{"formula": "a-InGaZnO₄ (cooling rate 3 K/ps)", "case": "O atom (bonded to 1 In, 1 Ga and 1 Zn; 2.68 Å from the defect) at interstitial H (charge +1; as a hydroxyl; nearest metals Ga at 2.2 Å, Zn at 2.4 Å, Zn at 2.4 Å, Zn at 2.5 Å and In at 2.7 Å)", "xc": "r²SCAN", "remark": "not checked against measurements; a learned potential made the glass; without the cell's charged background, about 0.2 eV higher per unit of positive charge; with the core hole its sign may differ", "initial-state ΔBE(O 1s) vs. the O mean in the defect-free film [eV]": -0.22, "O 1s binding energy shift in the initial-state approximation, relative to the same atom without the defect [eV]": 0.07}
{"formula": "amorphous In-Zn mixed oxide with a molar In-to-Zn ratio of 2:1", "case": "O atom (bonded to 3 In and 1 Zn; 3.03 Å from the defect) at interstitial H (charge +1; as a hydroxyl; nearest metals Zn at 2.4 Å, Zn at 2.6 Å, In at 2.7 Å, In at 2.9 Å and In at 2.9 Å)", "xc": "r²SCAN", "remark": "not checked against measurements; a learned potential made the glass; without the cell's charged background, about 0.2 eV higher per unit of positive charge; with the core hole its sign may differ", "initial-state ΔBE(O 1s) vs. the O mean in the defect-free film [eV]": 0.04, "O 1s binding energy shift in the initial-state approximation, relative to the same atom without the defect [eV]": 0.17}